Crystal	Symmetry	System	experiment	Method	Remark	Calculated band gap [eV]
Nb2MoSi2	P4/mbm	-	-	DFT (LDA)	-	0.00
Zn8Ag2AuCu3	Pm	at 10 GPa	-	DFT-PBEsol	-	0.00
Ca2NbIrO6	Fm-3m	-	-	DFT-HSE06	-	3.12
Sb2AsS2	C2/m	-	-	HSEsol	-	0.58
Sn4AgAu	Imma	-	-	DFT-PBEsol	doubtful: it relaxed to a cell whose proportions differ from the given one's by over 8%	0.00
BaSb4O6	P4/mmm	-	-	HSEsol	-	0.00
BaZrO3	R-3	on the lattice of SrZrO3	unstrained BaZrO3 (cubic perovskite, Pm-3m): band gap 5.3 eV	DFT-HSE06	-	6.00
CdAl2O4	Imma	+3% biaxial strain in the (001) plane	-	r2SCAN+SOC	-	2.55
Sn4Au3CuLa2	P-4m2	-0.8% biaxial strain in the (110) plane	-	DFT-r2SCAN	-	0.00
PbCdCl6	R-3	-	-	optB86b-vdW	-	1.08
tantalum(IV) sulfide	R-3m	-	-	r2SCAN+rVV10	-	0.00
4H-germanium	-	-	-	r2SCANh	-	0.71